At the r²SCAN+rVV10 level, polar o-Hf0.75Zr0.25O2 with 6.25% of the cations replaced by Sr and 3.12% of the O sites left vacant as compensation (fully relaxed, single Hf23Zr7Sr2O62 SQS) shows a cell volume normalised by the number of cation sites of 33.80 Å^3 and an average anion off-centering along the polar direction, relative to the fluorite sites of 0.280 Å. At the DFT (r2SCAN) level, in-plane O diffusion in the Σ5 (310)/[001] symmetric tilt GB of BCC Mo (remark: this method missed its lab check) shows a ΔE_seg (reference: most stable solute site in bulk Mo, negative = segregation favored) of -2.21 eV. At the scalar-relativistic r²SCAN level, an isolated neutral Be–Cs atom pair (lowest state identified, spin-unrestricted SCF) shows a 2M_S at R = 0.4 Å of 3, a 2M_S at R = 0.45 Å of 3, a 2M_S at R = 0.5 Å of 3, a 2M_S at R = 0.6 Å of 3, a 2M_S at R = 0.7 Å of 3 and a 2M_S at R = 0.8 Å of 3. At the r²SCAN+rVV10 level, a free-standing Hf0.5Zr0.5O2 slab (parent phase: polar orthorhombic Pca21, orientation: (001), cation layers: 6) (polar axis c, Hf and Zr in alternate planes, at +1.5% biaxial strain, bare, faces named by its polarization as cut) (remark: not checked against measurements; the film left that phase as it relaxed, and what it became depends on the search) shows a distance between cation planes 1 and 2, counting from the positively polarised side of 2.226 Å, a distance between cation planes 2 and 3, counting from the positively polarised side of 2.812 Å, a distance between cation planes 3 and 4, counting from the positively polarised side of 2.268 Å, a distance between cation planes 4 and 5, counting from the positively polarised side of 2.812 Å and a distance between cation planes 5 and 6, counting from the positively polarised side of 2.225 Å. According to LAK on r²SCAN geometries, an O atom (bonded to 2 In and 2 Zn; 3.10 Å from the defect) at an O vacancy holding one H (charge +1; as H on metal; the missing O was bonded to 1 In, 1 Ga and 1 Zn; nearest metals In at 2.1 Å, Zn at 2.4 Å, Ga at 3.3 Å, In at 3.5 Å and Zn at 3.7 Å) in a-InGaZnO4 at a low density of 5.24 g/cm³ (remark: such values missed their lab check; a learned potential made the glass; includes a lasting rearrangement of the glass) has an electric quadrupole coupling constant C_Q of the O-17 nucleus of -2.22 MHz. At the r²SCAN on r²SCAN+rVV10 geometries level, an N atom (bonded to 2 C and Si, and to Ru of the surface; one of 2 alike) of intact adsorbed SiH(NMe2)3 on pristine RuAl (110) facet (adsorption density 1.00 nm⁻²) (remark: at best metastable, as a reacted form is lower) shows an atoms-in-molecules (AIM) charge on N in the ground state of -1.44 e. At the ωB97M-V//ωB97X-D3(BJ) level, the gas-phase dissociative electron attachment e⁻ + Zr(allyl)Cl3 → ZrCl3 + allyl⁻ (remark: not checked against measurements) shows a minimum energy thermochemically required for the reaction at 0 K of 2.24 eV. At the ωB97X-D3(BJ) level, gaseous MoCl3Br2⁻ (triplet, anion of: dibromotrichloromolybdenum) shows a zero-point energy of 0.153 eV, a smallest harmonic wavenumber of 65 cm^-1 and an ω_max (harmonic) of 426 cm^-1. According to r²SCAN+rVV10, a substitutional Nb impurity at the Mo site (Nb_Mo) in 3R-MoS2 in R3m has a Q_Bader(Nb), q = -1 of 1.68 e. At the scalar-relativistic MP2 level, an isolated pair of neutral Na and Hf atoms (lowest electronic state found, relative to the separate atoms) (remark: not checked against measurements) shows an interaction potential at an internuclear distance of 0.6 Å of 621.8 eV, an interaction potential at an internuclear distance of 0.7 Å of 354.6 eV and an interaction potential at an internuclear distance of 0.8 Å of 215.2 eV. At the ωB97M-V//ωB97X-D3(BJ) level, gaseous WO2(NH2)⁻ (anion of: amidodioxotungsten) shows a ground-state multiplicity of 1. According to r²SCAN ΔSCF on r²SCAN+rVV10 geometries, a C atom (bonded to 2 O and C, and to Rh of the surface) of intact adsorbed CF3COOH on bare Rh(111) (coverage 1.01 per nm²) (remark: its lab check passed, but had no case like this) has a C 1s core-level binding energy (CLBE, Fermi-level reference, aligned to one measured peak) of 286.34 eV. At the HISS level, Al on Hf's site next to interstitial H in monoclinic HfO2 in P21/c (net spin 1 μB at charge -1 and 0 μB at charge -2, in a metastable form at charge -2) (remark: one charge is never the lowest (negative U); a lower electronic state was found; depends on the cell's size; the host also self-traps holes; such values missed their lab check) shows a vertical optical emission energy, defect to valence band, charge -2 before capture of 5.61 eV. According to optB88-vdW//r²SCAN+rVV10, the reaction AlHMe2 → AlMe2* + H* (AlHMe2 = hydridodimethylaluminium) on pristine Cu(111) (simulation cell cross-section 0.88 nm²) (remark: not checked against measurements) has a final-state energy with products adsorbed, relative to reactants at infinite separation of -1.44 eV. According to RPBE on rescaled rev-vdW-DF2 geometries, substitutional C at the Ta site 3.3 Å below the Si-terminated TaSi2(10-12) surface (C displaced from the lattice site after relaxation) (remark: the same calculation in rev-vdW-DF2 missed its lab check on pure metals; a host atom moved far off its site) has a ΔE_f(C_Ta) vs. CH4(g) − 2 H2(g) and solid Ta of 5.85 eV. According to r²SCAN ΔSCF on r²SCAN+rVV10 geometries, a C atom (in C3H7Cl2Si; bonded to 2 H, C and Si) of reacted Si(nPr)Cl3 (split into C3H7Cl2Si (on O) and Cl (with no bond to the surface)) on amorphous Al2O3 surface with OH at an areal density of 7.2 nm⁻² (adsorption density 0.90 nm⁻²) (remark: its lab check passed, but had no case like this; one small patch, and a learned potential made the glass; the surface is metastable, as it has a lower form; other products may be lower) has a BE(C 1s) relative to E_vac of the surface prior to adsorption (single-line experimental calibration) of 289.63 eV.